TaP (110) (I41md, no. 109), 5.9 Å film by GGA-PBEsol => γ_surf 2.61 J/m^2